DFT results

* monoclinic LiNaSe2Zn (010) (C2/m), film thickness 8.1 Å: PBEsol E_vac − E_VBM 4.85 eV
* trigonal As2Cs3Na2Rb (11-20) (P3m1), film thickness 10.8 Å: r2SCAN E_vac − E_VBM 2.39 eV
* trigonal CuGaTe2 (11-20) (P3m1), film thickness 8.5 Å: PBEsol E_vac − E_VBM 4.73 eV
* hexagonal Br3CsNi (11-20) (P63/mmc), film thickness 14.8 Å: PBEsol E_vac − E_VBM 5.11 eV
* orthorhombic O4VW (010) (Pbcn), film thickness 5.5 Å: HSE06 (remark: not the ground state) E_vac − E_VBM 5.88 eV
* trigonal CrI6LiRb2 (10-10) (P-3m1), film thickness 6.8 Å: HISS E_vac − E_VBM 6.25 eV
* monoclinic PtSe4Sn (C2/m), 2D sheet, 1-layer: MS2 E_vac − E_VBM 5.70 eV
* orthorhombic BeTe2Zn (010) (Pmc21), film thickness 14.3 Å: r2SCAN+rVV10 E_vac − E_VBM 5.33 eV